Measurements on GaS (P63/mmc) find a formation enthalpy of -209.3 kJ/mol (298 K). PBE+D4 gives rhombohedral gallium sulfide GaS in #166 (remark: doubtful: it includes the strain energy of another functional's geometry) a formation energy of -0.71 eV per atom.
As measured, GeO2 (phase not stated) has a formation enthalpy of -560.8 kJ/mol. MACE-MPA-0+D3(BJ) (machine-learned potential) predicts that alpha-cristobalite GeO<sub>2</sub> in #92 has a formation energy of -1.81 eV per atom.
Experiment gives LiTaO3 (hexagonal, R3c) a formation enthalpy of -1419.2 kJ/mol, or -2.9418 eV/atom (298 K). DFT-PBEsol gives monoclinic lithium tantalum oxide LiTaO<sub>3</sub> in #12 a formation energy of -2.73 eV per atom.
PBE+D3(BJ) gives trigonal Hf<sub>2</sub>Se<sub>3</sub>Te in #164 a formation energy of -1.20 eV per atom.